Simulation summary

Calculations on one tin atom on an unsupported, defect-free monolayer of 1T-PtSe2 (in its adsorbed configuration) with r2SCAN+rVV10 (remark: this method missed its lab check) yield an out-of-plane distance from the center plane of the sheet of 3.23 Å.
Calculations on lone rhodium adatom on suspended monolayer graphene with a single C vacancy whose 3 bordering atoms are all nitrogen substitutionals (in its adsorbed configuration) with r2SCAN+rVV10 (remark: this method missed its lab check) yield an out-of-plane distance from the center plane of the sheet of 1.50 Å.
Calculations on Zn adatom on porous free-standing graphene lacking one six-atom ring, the 6 dangling-bond edge atoms each capped by one F (in its adsorbed configuration) with r2SCAN+rVV10 (remark: this method missed its lab check) yield an out-of-plane distance from the center plane of the sheet of 3.73 Å.
With r2SCAN+rVV10, we obtain for isolated Ga atom on suspended pristine bilayer SiO2 (hexagonal) (TS for passing through the sheet) an out-of-plane distance from the center plane of the sheet of 1.29 Å, a QB(Ga) of 0.10 e, a Hirshfeld magnetic moment of Ga of 0.62 Bohr magnetons, a total spin moment of the cell of 1 Bohr magnetons, a distance of closest approach between Ga and O atoms of 2.79 Å and a distance of closest approach between Ga and Si atoms of 3.10 Å.
With r2SCAN+rVV10, we obtain for one Zn atom on free-standing monolayer h-BN with a four-atom hole (one B and its three neighbours) (where it lands) (remark: this method missed its lab check) an out-of-plane distance from the center plane of the sheet of 2.45 Å.
With r2SCAN+rVV10, we obtain for one Ar atom on free-standing graphene with a 21.8° tilt boundary of pentagons and heptagons (permeation TS) (remark: bonds of the sheet break open) a vertical distance from the central plane of the sheet of 0.40 Å, a radial distance from the surface normal through the defect centre of 0.92 Å, a Bader effective charge of Ar of 0.16 e, a minimum interatomic distance d_min between guest argon and the sheet's carbon of 1.68 Å, a pore dilation (average lateral displacement of the closest sheet atoms away from the guest species) of 0.85 Å and a maximum displacement of the membrane atoms of 1.92 Å.
With r2SCAN+rVV10, we obtain for one Mo atom on free-standing pristine monolayer 1H-MoSe2 (at its deepest site) (remark: a lower state that displaces an atom of the sheet isn't counted) an out-of-plane distance from the center plane of the sheet of 0.00 Å, a QB(Mo) of 0.91 e, a Hirshfeld magnetic moment of Mo of 0.00 Bohr magnetons, a total spin moment of the cell of 0 Bohr magnetons, a distance of closest approach between Mo and Se atoms of 2.49 Å and a nearest-neighbor Mo-Mo distance of 2.53 Å.
With r2SCAN+rVV10, we obtain for Ne/graphene (single atom, free-standing sheet, C₆-ring vacancy with its 6 edge atoms replaced by O) (at the physisorption minimum) a vertical distance from the central plane of the sheet of 1.33 Å, a radial distance from the surface normal through the defect centre of 0.01 Å, a Bader effective charge of Ne of -0.01 e, a minimum interatomic distance d_min between guest neon and the sheet's oxygen of 3.12 Å, a maximum displacement of the membrane atoms of 0.00 Å and a M_tot (spin) of 0.00 Bohr magnetons.
With r2SCAN+rVV10, we obtain for single In adatom on a free-standing pristine 1H-MoS2 monolayer (TS for passing through the sheet) an out-of-plane distance from the center plane of the sheet of 1.16 Å, a QB(In) of 0.88 e, a Hirshfeld magnetic moment of In of 0.01 Bohr magnetons, a total spin moment of the cell of 1 Bohr magnetons, a distance of closest approach between In and S atoms of 2.25 Å and a distance of closest approach between In and Mo atoms of 2.51 Å.
With r2SCAN+rVV10, we obtain for one lithium atom on an unsupported, defect-free monolayer of 1T-PtS2 (in its adsorbed configuration) (remark: this method missed its lab check) an out-of-plane distance from the center plane of the sheet of 2.76 Å.
Calculations on Xe/graphene (single atom, free-standing sheet, C₆-ring vacancy with its 6 edge atoms replaced by O) (permeation TS) with r2SCAN+rVV10 yield a vertical distance from the central plane of the sheet of 0.00 Å, a radial distance from the surface normal through the defect centre of 0.00 Å, a Bader effective charge of Xe of 0.07 e, a minimum interatomic distance d_min between guest xenon and the sheet's oxygen of 2.88 Å, a pore dilation (average lateral displacement of the closest sheet atoms away from the guest species) of 0.05 Å and a maximum displacement of the membrane atoms of 0.05 Å.
Calculations on one Re atom on free-standing pristine monolayer 1T-HfS2 (where it lands) with r2SCAN+rVV10 (remark: this method missed its lab check) yield an out-of-plane distance from the center plane of the sheet of 2.06 Å.
Calculations on one yttrium atom on an unsupported, defect-free monolayer of 1T-PtSe2 (most stable binding configuration) with r2SCAN+rVV10 yield an out-of-plane distance from the center plane of the sheet of 0.69 Å, a QB(Y) of 1.91 e, a Hirshfeld magnetic moment of Y of 0.01 Bohr magnetons, a total spin moment of the cell of 1 Bohr magnetons, a distance of closest approach between Y and Pt atoms of 2.60 Å and a distance of closest approach between Y and Se atoms of 2.72 Å.
Calculations on one Ag atom on free-standing graphene with a divacancy whose 4 rim atoms are replaced by N and O in turn (at the transition state for passing through) with r2SCAN+rVV10 yield an out-of-plane distance from the center plane of the sheet of 0.00 Å, a QB(Ag) of 0.63 e, a Hirshfeld magnetic moment of Ag of 0.00 Bohr magnetons, a total spin moment of the cell of 0 Bohr magnetons, a distance of closest approach between Ag and N atoms of 2.00 Å and a distance of closest approach between Ag and O atoms of 2.25 Å.
With r2SCAN+rVV10, we obtain for one Ti atom on an unsupported 1H-MoS2 monolayer in which a single Mo is replaced with Re (in its adsorbed configuration) (remark: this method missed its lab check) an out-of-plane distance from the center plane of the sheet of 2.32 Å.
Calculations on single lithium atom on free-standing monolayer 1H-MoS2 with O in place of both S atoms of one column (in its adsorbed configuration) with r2SCAN+rVV10 (remark: this method missed its lab check) yield an out-of-plane distance from the center plane of the sheet of 2.72 Å.